Simulation summary

AlRhRu2 (P2/m, monoclinic) by optB86b-vdW => mean atomic volume 13.7 A^3/atom
CdNa2S3SiTe (Cm, monoclinic) by DFT (PBEsol) => mean atomic volume 24.7 A^3/atom